{"formula": "α-cristobalite SiO2(101) with 4.9 single silanols per nm²", "case": "reaction O-H* + SiMe3Cl + H2O → O-SiMe3* + HCl + H2O (first ligand exchange), 1.63 nm² cell", "xc": "ωB97M-V//r2SCAN+rVV10", "remark": "r2SCAN+rVV10 missed its lab check on barriers", "activation barrier (from the adsorbed state) [eV]": 1.21, "transition-state energy (relative to the separated reactants) [eV]": -0.05, "reverse barrier (from an intermediate) [eV]": 1.03}